When a regular Ga-O bond near the interface of amorphous SiO2 on β-Ga2O3(-201) (0.0 Å into the β-Ga2O3 from interface 1, total charge 0, reaction: Ga-O + HF → Ga-F + H-O) is calculated with RPBE (remark: one path at one site in one model; may include a change elsewhere in the stack; not checked against measurements), the energy of the initial state with respect to the neutral site plus free HF is 0.74 eV and the energy of the reaction-path end point relative to the neutral site and HF at infinite separation is 1.16 eV.
When near-interfacial oxygen vacancy in the SiO2/Si(001) system (0.1 Å into the Si from interface 1, total charge 0, reaction: Si-Si + HF → Si-F + H-Si) is calculated with r2SCAN (remark: one path at one site in one model; not checked against measurements), the energy of the initial state with respect to the neutral site plus free HF is -0.38 eV, the energy of the transition state with respect to the neutral site plus free HF is 1.05 eV and the energy of the reaction-path end point relative to the neutral site and HF at infinite separation is -0.94 eV.